Calculated properties

La4Zn2Al (R-3m) / r2SCAN / volume 28.9 Å³/atom
Al1 O1 Ti2 (P63/mmc) / HSE06 / volume 12.6 Å³/atom
MoWO6 (P3), 1 + 1 superlattice / r2SCAN-L / volume 12.2 Å³/atom
TaCoMo (P-4m2), 2 + 2 superlattice / r2SCAN / volume 14.7 Å³/atom